Calculated properties

DFT (PBEsol) gives GdCuSTe (R-3m, #166) a calculated bandgap energy of 0.49 eV.

r2SCAN meta-GGA gives Pd2Ni3In2 (C2/m) (+4.5% shear strain between [100] and [010]) a calculated bandgap energy of 0.00 eV.

DFT (PBEsol) predicts that In7Te10 (R32, #155) (under an applied pressure of 4.5 GPa) has a calculated bandgap energy of 0.69 eV.

rVV10 gives C2H2N6O4 (P21/c, #14) (under an applied pressure of 1.5 GPa) a calculated bandgap energy of 2.80 eV.